With LAK on r2SCAN geometries, we obtain for an O atom (bonded to 1 In, 1 Ga and 1 Zn; 3.74 Å from the defect) at an O vacancy (charge +2; the missing O was bonded to 2 In and 1 Zn; nearest metals Zn at 2.0 Å, In at 2.0 Å, In at 2.6 Å, Ga at 3.1 Å and Ga at 3.2 Å) in non-crystalline InGaZnO4 formed by cooling at 270 kelvin per picosecond (remark: such values missed their lab check; a learned potential made the glass) an oxygen-17 quadrupolar coupling C_Q of 4.31 MHz.